Simulation summary

| Formula | Symmetry | Method | Excess enthalpy over a mechanical mixture of F-43m ZnO and F-43m MgO [meV per atom] |
|---|---|---|---|
| Mg3ZnO4 | #215 | r²SCAN | -9.026 |